Relaxed structures from a DFT study of the etch step (*Si)(*SiH)2SiI + I(g) → (*SiH)2SiI2 + *Si• (I• breaking the Si-Si back bond) on Si(110), with one H on each top Si atom

They can include metastable forms and reference structures, such as a clean host or a free molecule. Learned potentials proposed many of the starting structures, and made any amorphous part.

A slab (H23I2Si60, net moment 1 μB), relaxed in r2SCAN+rVV10 with the first 24 atoms held:
85
Lattice="11.531 0 0 0 10.8715 0 0 0 25" pbc="T T F"
H 0 0.874 6
H 3.844 0.874 6
H 7.687 0.874 6
H 1.922 3.203 6
H 5.766 3.203 6
H 9.609 3.203 6
H 0 6.309 6
H 3.844 6.309 6
H 7.687 6.309 6
H 1.922 8.639 6
H 5.766 8.639 6
H 9.609 8.639 6
Si 0 0 7.214
Si 3.844 0 7.214
Si 7.687 0 7.214
Si 1.922 4.077 7.214
Si 5.766 4.077 7.214
Si 9.609 4.077 7.214
Si 0 5.436 7.214
Si 3.844 5.436 7.214
Si 7.687 5.436 7.214
Si 1.922 9.513 7.214
Si 5.766 9.513 7.214
Si 9.609 9.513 7.214
Si 0 1.363 9.125
Si 3.845 1.359 9.129
Si 7.686 1.359 9.129
Si 1.923 2.717 9.127
Si 5.766 2.719 9.137
Si 9.608 2.717 9.127
Si 0 6.795 9.128
Si 3.845 6.793 9.128
Si 7.686 6.793 9.128
Si 1.923 8.155 9.128
Si 5.766 8.153 9.127
Si 9.608 8.154 9.128
Si 0 0.011 11.044
Si 1.923 4.071 11.047
Si 9.608 4.071 11.047
Si 0 5.426 11.04
Si 3.844 5.43 11.044
Si 7.687 5.43 11.044
Si 1.918 9.522 11.041
Si 5.766 9.524 11.04
Si 9.613 9.522 11.041
Si 3.843 0.008 11.055
Si 7.688 0.008 11.055
Si 5.766 4.069 11.071
Si 3.831 6.805 12.945
Si 7.7 6.806 12.945
Si 1.908 8.152 12.946
Si 9.624 8.151 12.945
Si 0 1.356 12.975
Si 3.836 1.36 12.986
Si 7.695 1.36 12.986
Si 1.917 2.723 12.975
Si 5.766 2.712 13.015
Si 9.614 2.723 12.976
Si 0 6.779 12.956
Si 5.766 8.146 12.95
Si 5.766 9.568 14.812
Si 1.924 4.09 14.885
Si 9.606 4.092 14.886
Si 5.765 4.174 14.873
Si 0 5.43 14.881
Si 3.82 5.469 14.869
Si 7.709 5.47 14.87
Si 1.909 9.484 14.871
Si 9.625 9.485 14.869
Si 0.002 10.846 14.879
Si 3.809 10.843 14.889
Si 7.724 10.842 14.888
H 0.001 0.841 16.096
H 3.785 0.815 16.114
H 7.748 0.814 16.114
H 1.937 3.22 16.099
H 9.593 3.221 16.1
H 0 6.317 16.083
H 3.83 6.346 16.076
H 7.696 6.347 16.077
H 1.909 8.606 16.079
H 9.624 8.606 16.077
H 5.76 8.66 16.125
I 5.768 3.044 17.084
I 5.707 8.2 18.113

A slab (H23ISi60), relaxed in r2SCAN+rVV10 with the first 24 atoms held:
84
Lattice="11.531 0 0 0 10.8715 0 0 0 27.5" pbc="T T F"
H 0 0.874 6
H 3.844 0.874 6
H 7.687 0.874 6
H 1.922 3.203 6
H 5.766 3.203 6
H 9.609 3.203 6
H 0 6.309 6
H 3.844 6.309 6
H 7.687 6.309 6
H 1.922 8.639 6
H 5.766 8.639 6
H 9.609 8.639 6
Si 0 0 7.214
Si 3.844 0 7.214
Si 7.687 0 7.214
Si 1.922 4.077 7.214
Si 5.766 4.077 7.214
Si 9.609 4.077 7.214
Si 0 5.436 7.214
Si 3.844 5.436 7.214
Si 7.687 5.436 7.214
Si 1.922 9.513 7.214
Si 5.766 9.513 7.214
Si 9.609 9.513 7.214
Si 0 1.364 9.125
Si 3.845 1.359 9.129
Si 7.686 1.359 9.13
Si 1.924 2.717 9.126
Si 5.765 2.718 9.135
Si 9.607 2.717 9.126
Si 0 6.794 9.128
Si 3.846 6.794 9.127
Si 7.685 6.794 9.128
Si 1.923 8.154 9.127
Si 5.765 8.155 9.13
Si 9.608 8.154 9.127
Si 0 0.01 11.044
Si 1.924 4.07 11.048
Si 9.606 4.07 11.048
Si 0 5.422 11.038
Si 3.845 5.431 11.044
Si 7.685 5.431 11.045
Si 1.919 9.522 11.039
Si 5.765 9.52 11.047
Si 9.612 9.522 11.039
Si 3.844 0.007 11.053
Si 7.686 0.007 11.053
Si 5.765 4.069 11.068
Si 3.838 6.813 12.943
Si 7.692 6.813 12.943
Si 1.907 8.149 12.943
Si 9.623 8.149 12.943
Si 3.837 1.35 12.99
Si 7.694 1.35 12.99
Si 0 1.358 12.973
Si 1.922 2.718 12.974
Si 5.765 2.703 13.004
Si 9.608 2.719 12.974
Si -0.001 6.778 12.951
Si 5.765 8.165 12.966
Si 1.925 4.09 14.882
Si 9.606 4.09 14.882
Si 5.766 4.167 14.855
Si 0 5.43 14.876
Si 3.824 5.466 14.86
Si 7.707 5.466 14.861
Si 1.908 9.489 14.861
Si 5.765 9.516 14.892
Si 9.621 9.489 14.861
Si -0.001 10.847 14.873
Si 3.822 10.831 14.887
Si 7.708 10.831 14.886
H 0 0.839 16.093
H 3.759 0.81 16.109
H 7.77 0.81 16.108
H 1.939 3.226 16.1
H 9.592 3.225 16.1
H 0 6.314 16.08
H 3.847 6.331 16.078
H 7.684 6.331 16.079
H 1.897 8.607 16.068
H 5.766 8.624 16.092
H 9.631 8.607 16.068
I 5.765 3.041 17.076

A slab (H23I2Si60, net moment 1 μB), relaxed in r2SCAN+rVV10 with the first 24 atoms held:
85
Lattice="11.531 0 0 0 10.8715 0 0 0 25" pbc="T T F"
H 0 0.874 6
H 3.844 0.874 6
H 7.687 0.874 6
H 1.922 3.203 6
H 5.766 3.203 6
H 9.609 3.203 6
H 0 6.309 6
H 3.844 6.309 6
H 7.687 6.309 6
H 1.922 8.639 6
H 5.766 8.639 6
H 9.609 8.639 6
Si 0 0 7.214
Si 3.844 0 7.214
Si 7.687 0 7.214
Si 1.922 4.077 7.214
Si 5.766 4.077 7.214
Si 9.609 4.077 7.214
Si 0 5.436 7.214
Si 3.844 5.436 7.214
Si 7.687 5.436 7.214
Si 1.922 9.513 7.214
Si 5.766 9.513 7.214
Si 9.609 9.513 7.214
Si 0 1.362 9.126
Si 3.843 1.356 9.132
Si 7.688 1.356 9.132
Si 1.925 2.716 9.127
Si 5.765 2.712 9.124
Si 9.606 2.716 9.127
Si 0 6.792 9.129
Si 3.845 6.795 9.131
Si 7.686 6.795 9.131
Si 1.921 8.154 9.127
Si 5.766 8.155 9.128
Si 9.61 8.154 9.127
Si 0 0.015 11.05
Si 1.929 4.071 11.047
Si 5.765 4.069 11.049
Si 9.602 4.071 11.047
Si 0 5.415 11.036
Si 3.849 5.429 11.048
Si 7.682 5.429 11.048
Si 1.914 9.516 11.044
Si 5.766 9.523 11.041
Si 9.617 9.516 11.044
Si 3.841 0.003 11.057
Si 7.69 0.003 11.057
Si 5.766 2.681 12.93
Si 1.907 8.127 12.94
Si 9.624 8.127 12.94
Si 0 1.385 12.968
Si 3.841 1.353 12.998
Si 7.69 1.352 12.998
Si 1.938 2.726 12.975
Si 9.593 2.726 12.975
Si 0 6.753 12.957
Si 3.856 6.804 12.95
Si 7.675 6.804 12.95
Si 5.766 8.175 12.959
Si 1.891 9.485 14.843
Si 9.64 9.485 14.843
Si 0 10.863 14.849
Si 1.956 4.076 14.897
Si 9.575 4.076 14.897
Si 0 5.395 14.882
Si 5.766 9.522 14.883
Si 3.808 10.813 14.879
Si 7.723 10.814 14.879
Si 3.702 5.659 14.998
Si 7.83 5.659 14.998
H 3.187 6.705 15.934
H 8.344 6.705 15.934
Si 5.766 5.125 16.037
H 0 0.835 16.083
H 3.701 0.754 16.122
H 7.83 0.754 16.122
H 1.967 3.206 16.111
H 9.564 3.206 16.111
H 0 6.286 16.082
H 1.848 8.647 16.077
H 5.766 8.617 16.071
H 9.683 8.647 16.077
I 5.766 2.769 16.755
I 5.765 6.392 18.176

A slab (H23I2Si60, net moment 1 μB), relaxed in r2SCAN+rVV10 with the first 24 atoms held:
85
Lattice="11.531 0 0 0 10.8715 0 0 0 25" pbc="T T F"
H 0 0.874 6
H 3.844 0.874 6
H 7.687 0.874 6
H 1.922 3.203 6
H 5.766 3.203 6
H 9.609 3.203 6
H 0 6.309 6
H 3.844 6.309 6
H 7.687 6.309 6
H 1.922 8.639 6
H 5.766 8.639 6
H 9.609 8.639 6
Si 0 0 7.214
Si 3.844 0 7.214
Si 7.687 0 7.214
Si 1.922 4.077 7.214
Si 5.766 4.077 7.214
Si 9.609 4.077 7.214
Si 0 5.436 7.214
Si 3.844 5.436 7.214
Si 7.687 5.436 7.214
Si 1.922 9.513 7.214
Si 5.766 9.513 7.214
Si 9.609 9.513 7.214
Si 0 1.362 9.126
Si 3.843 1.357 9.133
Si 7.688 1.357 9.133
Si 1.925 2.715 9.127
Si 5.765 2.712 9.124
Si 9.606 2.715 9.127
Si 0 6.792 9.129
Si 3.845 6.795 9.132
Si 7.686 6.795 9.132
Si 1.921 8.154 9.127
Si 5.765 8.156 9.128
Si 9.61 8.154 9.127
Si 1.929 4.071 11.047
Si 5.765 4.069 11.046
Si 9.602 4.071 11.047
Si 0 5.415 11.037
Si 3.849 5.428 11.048
Si 7.682 5.428 11.048
Si 1.914 9.515 11.044
Si 5.766 9.523 11.041
Si 9.617 9.515 11.044
Si 0 0.015 11.05
Si 3.841 0.002 11.057
Si 7.69 0.002 11.057
Si 5.766 2.674 12.922
Si 1.907 8.127 12.94
Si 9.624 8.127 12.94
Si 0 1.385 12.969
Si 3.839 1.35 12.999
Si 7.692 1.35 12.999
Si 1.937 2.727 12.977
Si 9.594 2.727 12.976
Si 0 6.754 12.957
Si 3.856 6.803 12.95
Si 7.675 6.803 12.95
Si 5.765 8.174 12.958
Si 1.89 9.484 14.843
Si 9.641 9.484 14.843
Si 0 10.862 14.849
Si 1.955 4.077 14.899
Si 9.576 4.077 14.898
Si 0 5.396 14.882
Si 5.765 9.519 14.883
Si 3.809 10.811 14.881
Si 7.722 10.811 14.881
Si 3.701 5.66 14.999
Si 7.829 5.66 14.999
H 3.188 6.707 15.934
H 8.343 6.707 15.934
Si 5.765 5.125 16.038
H 0 0.833 16.084
H 3.703 0.751 16.125
H 7.827 0.751 16.125
H 1.966 3.207 16.112
H 9.565 3.207 16.112
H 0 6.287 16.082
H 1.846 8.646 16.077
H 5.765 8.614 16.07
H 9.685 8.646 16.077
I 5.764 2.768 16.753
I 5.766 6.39 18.178
